Simulation summary

Formula; Space group; Method; Electron band mass [mₑ]
PtP2O7; P-1; r2SCAN; 0.93
C15H16FeO2; #4; r²SCAN+rVV10; 8.70
AcGaNpO6; #149; r2SCAN; 7.50
RbUTeSe; #160; r²SCAN+rVV10; 0.46
alpha-magnesium sulphate; -; r2SCAN; 0.50
NiRuSbO6; #163; r²SCAN+U; 3.00
NaLi2Ba3H9; #164; r2SCAN; 0.43
Nd(NH2SO3)3·2H2O; P-1; r²SCAN+rVV10; 2.60
KNaB2Cl8; #148; r²SCAN+rVV10; 1.40
IrSi3P3; #4; r2SCAN; 0.62
Ba3As14; #14; r²SCAN+rVV10; 0.98
Na2Cr2AsS6; #12; r2SCAN; 2.30
CaMgGe; P4/nmm; r2SCAN; 0.48
KZn2AsH2; #11; r2SCAN; 0.49
KCdBe2F8; C2/m; r2SCAN; 14.00
TlAg2CrCl8; #10; r²SCAN+U+rVV10; 0.56